{"compound": "SiF3N(CH3)2* → SiF2N(CH3)2* + F* on the Si-terminated (10-11) surface of hexagonal MoSi2", "method": "rev-vdW-DF2", "remark": "this method missed its lab check", "energy barrier for the surface reaction from the adsorbed initial state [eV]": 0.97, "apparent activation barrier, referenced to the gas-phase reactant [eV]": 0.46}
{"compound": "reaction Ru(dmbd)(CO)3* → Ru(dmbd)(CO)2* + CO* on Ru(10-15)", "system": "dmbd: 2,3-dimethylbutadiene", "method": "r2SCAN+rVV10//rev-vdW-DF2", "remark": "the same calculation in rev-vdW-DF2 missed its lab check; it probably has a faster way to split", "energy barrier for the surface reaction from the adsorbed initial state [eV]": 0.44, "apparent activation barrier, referenced to the gas-phase reactant [eV]": -4.32}